DFT results

| crystal | system | functional | remark | initial-state Zn 2p binding energy shift due to the defect, for a single atom 3.3 Å from the defect centre [eV] | initial-state O 1s binding energy shift due to the defect, for a single atom 3.4 Å from the defect centre [eV] | initial-state O 1s binding energy shift due to the defect, for a single atom 3.5 Å from the defect centre [eV] | initial-state Si 2p binding energy shift due to the defect, for a single atom 3.5 Å from the defect centre [eV] |
|---|---|---|---|---|---|---|---|
| a-SiO2/a-InGaZnO4 stack (model 2) | O vacancy with added H (charge +3; 0.6 Å into the amorphous InGaZnO4 from the interface; nearest its centre are H at 0.0 Å, O at 1.0 Å and O at 2.0 Å) in a stack | PBEsol on HSE06 geometries | atoms' shifts narrowly missed their lab check; one small model of the interface; includes a wider rearrangement of the stack; atoms move off their sites; the passivant doesn't stay bonded at the defect | 0.49 | 0.61 | 1.26 | 1.29 |